According to DFT-PBE, Mn₅Si₃ [P6₃/mcm] ((0001) plane strained biaxially by -1.5%) has a calculated energy gap of 0.0 eV. As measured, unstrained Mn5Si3 (P63/mcm) has a band gap of 0 eV (metallic, no gap).
At the PET-OMat-S (machine-learned potential) level, ZrTiS4 [P-4m2] shows an average volume per atom of 20 Å³/atom.